Computed values

compound & space group & case & theory & distance between the Zr-N neighbours that the load stretches most (at 0% shear strain) [Å] & distance between the Zr-N neighbours that the load stretches most (at 1.4% shear strain) [Å] & distance between the Zr-N neighbours that the load stretches most (at 3.5% shear strain) [Å] & distance between the Zr-N neighbours that the load stretches most (at 7% shear strain) [Å] & distance between the Zr-N neighbours that the load stretches most (at 10.5% shear strain) [Å] & distance between the Zr-N neighbours that the load stretches most (at 14% shear strain) [Å] \\
\hline
cubic zirconium nitride & Fm-3m, No. 225 & in shear on (111) along [-1-12], other stresses relaxed & DFT (r2SCAN) & 2.293 & 2.306 & 2.325 & 2.358 & 2.395 & 2.434 \\